HSE06 hybrid DFT predicts that Ge on Mo's site in 2H-MoSe2 in P63/mmc has a shortest Ge–Se bond length, q = -1 of 2.50 Å, a Ge dopant offset from the lattice site at q = -1 of 0.07 Å, a shortest Ge–Se bond length, q = -2 of 2.51 Å and a Ge dopant offset from the lattice site at q = -2 of 0.07 Å. r2SCAN + T-matrix and Boltzmann transport gives iron at the silicon position in 4H-SiC (polytype 4H, h site of the Si sublattice, defect charge +1, spin moment 1 μ_B, 1×10²⁰ defects per cm³, excluding scattering by free carriers) (remark: this method missed its lab check on dopants that give free carriers; the defect's scattering is probably a little low; leaves out scattering by the defect's spin or reorientation) an average phonon-defect scattering rate at 2 THz of 0.15 ns⁻¹, an average phonon-defect scattering rate at 3 THz of 0.89 ns⁻¹, an average phonon-defect scattering rate at 4 THz of 4.0 ns⁻¹, an average phonon-defect scattering rate at 6 THz of 140 ns⁻¹, an average phonon-defect scattering rate at 8 THz of 110 ns⁻¹ and an average phonon-defect scattering rate at 12 THz of 82 ns⁻¹.